compound, space group, system, theory, remark, defect formation enthalpy ΔH_f [eV]
YCuSi, P4/nmm, "neutral Cu vacancy, 24-atom cell, from the pure elements", DFT-HSE06, doubtful: it includes the strain energy of another functional's geometry, 1.14
Ta5RhPt4, P4/mmm, "neutral Pt vacancy (site 2 of 2), 40-atom cell, from the pure elements", TM, doubtful: it includes the strain energy of another functional's geometry, 4.04
monoclinic Cd3Mg3S4Te2, "Cm, No. 8", "neutral V_S center (site 3 of 4), 36-atom simulation cell, with respect to the elemental phases", PET-OMat-S (machine-learned potential), -, 2.64
MgCu2-type Ni2Yb, -, "neutral V_Ni center, supercell size: 24 atoms, chemical potential limit: Yb-rich", DFT-r2SCAN, -, 1.07
HfTiAl4, F-43m, "neutral Ti-on-Hf antisite, 48-atom cell, from the pure elements", MACE-MPA-0 (machine-learned potential), -, 0.37
InAl3P3Sb, R3m, "neutral In vacancy, 32-atom cell, from the pure elements", r²SCAN+rVV10, -, 4.01
trigonal ordered GaTe0.5Se0.5, "P3m1, No. 156", "neutral V_Se center (site 3 of 3), 36-atom simulation cell, with respect to the elemental phases", r²SCAN+D3(BJ), -, 3.66
hexagonal Ir3HfCa2, "P6_3/mmc, No. 194", "neutral Hf_Ir center, 36-atom simulation cell, with respect to the elemental phases", vdW-DF-cx, doubtful: it includes the strain energy of another functional's geometry, 1.57
orthorhombic B6N5P, "Pmm2, No. 25", "neutral V_P center, 48-atom simulation cell, with respect to the elemental phases", rev-vdW-DF2, doubtful: it includes the strain energy of another functional's geometry, 0.62
zinc-blende SnC, -, "neutral V_C center, supercell size: 32 atoms, chemical potential limit: C-rich", DFT-PBEsol, -, 0.97
orthorhombic PtSiSb, "Pbca, No. 61", "neutral V_Si center, 24-atom simulation cell, with respect to the elemental phases", PET-MAD-S 1.6 (machine-learned potential), -, 1.80
Zr4RuRh, P4/mmm, "neutral Zr-on-Rh antisite, 24-atom cell, from the pure elements", DFT-r2SCAN, -, 2.76
monoclinic ordered Sn0.75Ge0.25O2, "Cm, No. 8", "neutral V_O center (site 5 of 8), 36-atom simulation cell, with respect to the elemental phases", DFT-PBEsol, -, 3.64
trigonal MoTa3C2, "P3m1, No. 156", "neutral V_Ta center (site 1 of 3), 24-atom simulation cell, with respect to the elemental phases", DFT-r2SCAN, -, 4.91
famatinite-type In3GaAs4, I-42m, "neutral In-on-Ga antisite, 32-atom cell, from the pure elements", DFT (LDA), doubtful: it includes the strain energy of another functional's geometry, 0.11
rhombohedral Pb2AsI, "R3m, No. 160", "neutral As_Pb center (3-fold site), 28-atom simulation cell, with respect to the elemental phases", r²SCAN+SOC, doubtful: it includes the strain energy of another functional's geometry, 1.17
orthorhombic AgScSrSSe2, "Cmcm, No. 63", "neutral V_Se center, 36-atom simulation cell, with respect to the elemental phases", r²SCAN+D3(BJ), -, 2.93
LaPt4Zn, F-43m, "neutral N interstitial, 24-atom cell, from the pure elements", DFT-PBEsol, -, 1.76
FrRbSb3, Fmmm, "neutral Rb-on-Fr antisite, 30-atom cell, from the pure elements", DFT-r2SCAN, -, 0.05
hexagonal GaTi3Zr3Sb2, "P-62m, No. 189", "neutral Sb_i center, 27-atom simulation cell, with respect to the elemental phases", TM, doubtful: it includes the strain energy of another functional's geometry, 2.80
hexagonal Au2ScMg, "P6_3/mmc, No. 194", "neutral V_Au center, 32-atom simulation cell, with respect to the elemental phases", DFT-r2SCAN, -, 1.64
ZnPo, F-43m, "neutral Po vacancy, 32-atom cell, Po-rich", PET-MAD-S 1.6 (machine-learned potential), -, 3.45
Ti3Nb3Al10, Cmmm, "neutral Al vacancy (next to 6 Al, 2 Nb and 4 Ti), 32-atom cell, from the pure elements", DFT-HSE06, doubtful: it includes the strain energy of another functional's geometry, 2.85
orthorhombic Cr2CaB6, "Immm, No. 71", "neutral V_Cr center, 27-atom simulation cell, with respect to the elemental phases", DFT-r2SCAN, -, 2.84
tetragonal Mo4V5, "I4/mmm, No. 139", "neutral N_i center, supercell size: 27 atoms, chemical potential limit: Mo-rich", DFT (LDA), doubtful: it includes the strain energy of another functional's geometry, -3.20
trigonal ordered Hf0.5Ti1.5C, "P-3m1, No. 164", "neutral V_Ti center, 36-atom simulation cell, with respect to the elemental phases", r²SCAN+SOC, doubtful: it includes the strain energy of another functional's geometry, 4.47
LaHCl2, P63/mmc, "neutral Li interstitial, 32-atom cell, from the pure elements", r²SCAN+D3(BJ)-ATM, -, 0.42
Mg2Pt5Sb, Pbam, "neutral He interstitial, 32-atom cell, from the pure elements", BEEF-vdW, doubtful: it includes the strain energy of another functional's geometry, 3.61
orthorhombic Zn2NiO4, "Imma, No. 74", "neutral V_Zn center (6-fold site), 28-atom simulation cell, with respect to the elemental phases", DFT-r2SCAN, -, 5.61
tetragonal RhY2Mg, "P4/mmm, No. 123", "neutral He_i center, 32-atom simulation cell, with respect to the elemental phases", N12, doubtful: it includes the strain energy of another functional's geometry, 1.70
tetragonal HgCu2SiSe4, "I-42m, No. 121", "neutral Hg_i center, 32-atom simulation cell, with respect to the elemental phases", DFT-PBEsol, -, 2.38
Zn6S3Se2Te, P3m1, "neutral O interstitial, 36-atom cell, from the pure elements", r²SCAN+D3(BJ), -, -0.11